Crystal & System & Functional & Remark & Core-level Cu 2p3/2 binding energy (from the Fermi level, calibrated to one measured line) [eV] & Core-level Cu 2p3/2 binding-energy shift (relative to the substrate's own line) [eV] & Initial-state part of the Cu 2p3/2 shift (relative to the substrate's own line) [eV] & Final-state (screening) part of the Cu 2p3/2 shift (relative to the substrate's own line) [eV] \\
\hline
Cu(100) (clean surface) & surface Cu atom (bonded to 8 Cu, and to N of the adsorbate; 0.1 Å above the adsorbate-free surface's top heavy atom; one of 3 alike) beside intact adsorbed N2O, surface coverage 0.99 nm⁻² & r²SCAN ΔSCF on r²SCAN+rVV10 geometries & at best metastable, as a reacted form is lower & 932.44 & -0.37 & -0.34 & -0.03 \\